DFT results

Fe12ThO20 (F23, cubic) by r²SCAN+U => E_f -1.7 eV/atom
Zr2TiN2 (C2/m, monoclinic) by r²SCAN+DMFT at 600 K, paramagnetic => mass enhancement m*/m from DFT+DMFT 1.10, coefficient of the T-linear electronic heat capacity per formula unit in DMFT 4.2 mJ/(mol K²), largest instantaneous local magnetic moment along one axis from DMFT 1.45 μB, largest long-lived local moment of the paramagnet along a single axis from dynamical mean-field theory 0.10 μB, DMFT-calculated electronic gap of the paramagnet 0.0 eV
MoCrB4 (R3m, rhombohedral), double counting: fixed, bands: r2scan, kelvin: 600 by r²SCAN+DMFT at 600 K with a fixed double counting => magnetic-ion character at the poorer band edge in DMFT, set to 0 if gapless or if a wide band determines the gap 0.00 %
CrRuO5 (Imm2) by r²SCAN+rVV10 => volume per atom 11 Å³ per atom
PrCoIn2 (Cmmm, orthorhombic) by r2SCAN meta-GGA => E_f -0.3 eV/atom
Au2RuMoO6 (P-1) by r²SCAN+U => ρ_calc 8.85 g/cm^3, ΔE vs. competing phases 112 meV/atom, D(EF) 0.18 per eV per atom
Ni3Ga2Ge (Immm, orthorhombic) by r2SCAN meta-GGA => E_f -0.4 eV/atom
BaMo2O6 (Pnma, orthorhombic) by r2SCAN meta-GGA => calculated band gap Eg 0.0 eV
Ba2SnMo2O10 (P-1), no spin by r2SCAN meta-GGA => E_f -2.5 eV/atom
bismuth indate (Cmc21, orthorhombic), (021) facet by r2SCAN meta-GGA => surface energy γ 0.8 J/m2
Sr3As4O12Cl2 (P-3, trigonal) by HSE06 hybrid DFT => calculated min. direct gap 5.29 eV
Co2MnSi (Cmcm), (010) surface by r2SCAN meta-GGA => surface energy γ 2.2 J/m2
Zr2W3B3 (Cmcm, orthorhombic) by r2SCAN meta-GGA => ρ_calc 12.17 g/cm^3, ΔE vs. competing phases 84 meV/atom, cohesive energy Ec 7.27 eV/atom, D(EF) 0.25 per eV per atom
Cs3C2Br (Cm, monoclinic) by HSE06 hybrid DFT => calculated min. direct gap 3.76 eV
Al2GeS (I-42d, tetragonal), (211) facet by r2SCAN meta-GGA => surface energy γ 0.8 J/m2
Cu15O12(AsO4)2 (P-1, triclinic) by r2SCAN meta-GGA => energetic preference for ferromagnetism over the lowest-lying alternative ordering -43 meV per magnetic atom